Calculated properties

At the GGA-PBE level, β-silicon nitride in #176 (initialized in the P63 phase) (remark: doubtful: it includes the strain energy of another functional's geometry) shows a total-energy difference E − E_P31c of -0.02 meV atom⁻¹.
At the WC level, beta-Ge3N4 in P63/m (started as P63/m) (remark: doubtful: it includes the strain energy of another functional's geometry) shows a total-energy difference E − E_P31c of 1.55 meV atom⁻¹.
At the GGA-PBEsol level, beta-tin nitride shows a total-energy difference E − E_P31c of -3.52 meV atom⁻¹.